GFN1-xTB (tight binding) predicts that spinel LiTi2S4 has an average DOS within approximately ±0.4 eV of the Fermi level of 0.867 states/eV per atom.
LDA gives CoSe in P63/mmc (-2.4% uniaxial strain along [0001]) an average DOS within approximately ±0.2 eV of the Fermi level of 0.909 states/eV per atom.
PET-MAD-S 1.6 (machine-learned potential) predicts that monoclinic Ga3AlN4 in Pm (ε_biax = -1.5% in the (001) plane) has an atomic volume of 10.9 Å³ per atom.
PBEsol gives monoclinic Mn3Fe3Ga2 in C2/m a heat of formation of -0.05 eV per atom.